Calculated properties

| crystal | symmetry | case | theory | remark | result | observed |
|---|---|---|---|---|---|---|
| karrooite (MgTi₂O₅) | - | (001) slab, 5.1 Å film | DFT-LDA | - | E_vac − E_VBM 6.36 eV | - |
| Pd | Im-3m | - | PW91 | - | near-Fermi-level density of states (DOS, window half-width ≈ 0.4 eV) 1.287 states/eV per atom | - |
| SnGe₂Si₃N₈ | Pm | gallium atom occupying a germanium lattice site (site 1 of 2), 1 in 4 | GGA-PBE | doubtful | total spin magnetic moment of the cell 0.000 Bohr magnetons; maximum local spin moment 0.000 Bohr magnetons | - |
| Rb2KCrF6 | Fm-3m | Co substituting for Cr, 1 in 4 | GGA-PBE | - | total spin magnetic moment of the cell 9 Bohr magnetons; maximum local spin moment 2.758 Bohr magnetons | - |
| Ga₂SeS | Pmn2₁ | (100) slab, 9.3 Å film | PBEsol+D3(BJ) | doubtful: it includes the strain energy of another functional's geometry | γ_surf 0.80 J/m2 | - |
| fcc Rh | - | substitutional iron, 6.25% Fe | r²SCAN | - | near-Fermi-level density of states (DOS, window half-width ≈ 0.4 eV) 1.252 states/eV per atom; near-EF spin polarization 1.25 %; total spin magnetic moment of the cell 2.475 Bohr magnetons; maximum local spin moment 3.278 Bohr magnetons | - |
| rutile SnO₂ | - | (100) slab, 7.2 Å film | GGA-PBE | - | γ_surf 1.06 J/m2 | - |
| WZ GaAs | - | (10-10) slab, 14.0 Å film | PBE0@PBE | - | calculated direct band gap 2.008 eV | bulk GaAs (F-43m): band gap 1.4 eV (300 K) |
| Al₅InAs₅P | Cm | - | HSE | - | calculated electronic band gap 2.15 eV | - |
| Cs2GaBSe6 | P21 | - | SevenNet-0 (machine-learned potential) | - | E_form -0.69 eV per atom | - |
| MoSi2-type Hf₂Cu | I4/mmm | neutral hafnium on the copper site, 27-atom cell | r²SCAN | - | average outward displacement of the defect's nearest neighbors 0.025 Å; maximum host-atom displacement 0.077 Å | - |
| Mo₄S₄SeTe₃ | P3m1 | chlorine atom occupying a sulfur lattice site (site 3 of 4), 25% Cl | PBE+D3(BJ) | - | a-axis lattice constant 3.290 Å; c-axis lattice parameter 25.82 Å; ⟨d⟩ from the doped site to its 3 NNs 2.557 Å; relative change in mean atomic volume 0.973 % | - |